- (101) surface of α-cristobalite SiO<sub>2</sub> with Si-CH<sub>3</sub> groups at a coverage of 4.9 nm⁻², surface Si atom (bonded to 3 O and C; 1.7 Å below the surface's top heavy atom; one of 4 alike): r²SCAN+rVV10 shortest Si–O bond length 1.62 Å, Si-O bond length (max) 1.63 Å, bond distance R(Si–C) 1.84 Å